First-principles data

r2SCAN gives Co occupying an Al site at the coincidence-site-lattice Σ9 (221)[11̄0] symmetric tilt boundary in CsCl-type NiAl (substituting for Al 0.2 Å from the boundary plane, one solute atom per 0.74 nm²) (remark: not checked against measurements) a solute segregation energy, referenced to a substitutional site in bulk NiAl (negative values favour segregation) of -0.21 eV.